DFT-r2SCAN predicts that Mg<sub>5</sub>SeS<sub>4</sub> (I4/mmm) has a bulk modulus of 76 GPa.
DFT-HSE06 gives BaPbAl<sub>4</sub>O<sub>8</sub> (Pm) an electronic permittivity of 3.03, a lowest optical vibration at Γ of 63 cm⁻¹ and a highest vibration at Γ, with the longitudinal shift of 954 cm⁻¹.
Boltzmann transport at a constant relaxation time (r2SCAN's bands fitted to HSE06's, with spin-orbit coupling) predicts that Bi<sub>4</sub>Te<sub>3</sub>Se<sub>3</sub> (R3m) (temperature: 600, bands: hse06, doping: 20) has a Seebeck coefficient with 10²⁰ electrons per cm³ at 600 K from the bands alone of -83 μV/K, a conductivity mass with 10²⁰ electrons per cm³ at 600 K of 0.41 mₑ, a complexity factor with 10²⁰ electrons per cm³ at 600 K of 0.7, a peak power factor with electrons at 600 K for 10 fs of 4.1 μW/(cm K²), a peak power factor with electrons at 600 K for 10 fs along the best axis of 6.2 μW/(cm K²) and a ratio of the best axis's peak power factor with electrons at 600 K to the worst axis's at that doping of 239.7.
DFT-r2SCAN predicts that Al6IrO12 (R-3) has a largest atomic moment of 1.07 μB, a magnetisation of 0.00 T and a lead of parallel spins over the best other order of -26 meV per magnetic atom.
r2SCAN with independent particles and r2SCANh's gap, at long wavelengths predicts that NaLuO<sub>2</sub> (R-3m) (gap: own, wavelength: 589, thickness: 500) has a long-wave refractive index by independent particles of 1.84 and a long-wave birefringence by independent particles of 0.091.
Meep, on r2SCAN gives Ca<sub>2</sub>MnGaO<sub>5</sub> (Pnma) a wire-grid extinction ratio at 248 nm of 12.4 dB and a wire-grid transmittance at 248 nm of 61 %.
r2SCAN+rVV10 gives sodium yttrium sulfide (R-3m) a formation energy of -2.16 eV per atom.
GW (G0W0 from r2SCAN) gives diaspore-type scandium oxyhydroxide a theoretical band gap of 7.60 eV.
r2SCAN+rVV10 gives Ti<sub>2</sub>NbBi (P4/mmm) a density of 8.81 g/cm³, an energy above competing phases of 4 meV/atom, a cohesive energy of 4.98 eV/atom and a states at Fermi level of 0.73 per eV per atom.
DFT-r2SCAN predicts that the TaNiGe(101) surface (Pnma) (spin-unpolarized) has a surface energy of 2.31 J/m².
DFT-r2SCAN gives Cs<sub>3</sub>OsO<sub>4</sub> (Pnma) (remark: the magnetic order is undecided) a magnetic moment of 0.00 μB per atom.
r2SCAN+rVV10 gives defect chalcopyrite manganese gallium selenide a magnetic moment of 0.00 μB per atom.
DFT-r2SCAN gives the Zn<sub>2</sub>SiS<sub>4</sub>(001) surface (I-4) a surface energy of 0.62 J/m².
DFT-r2SCAN gives CaPtGe<sub>3</sub> (I4mm) a formation energy of -0.60 eV per atom.
DFT-r2SCAN predicts that UNbC<sub>2</sub> (R-3m) has a shear modulus of 140 GPa and a Young's modulus of 346 GPa.
DFT-r2SCAN gives the (20-1) surface of thortveitite-type Sc2Ge2O7 (C2/m) a surface energy of 1.10 J/m².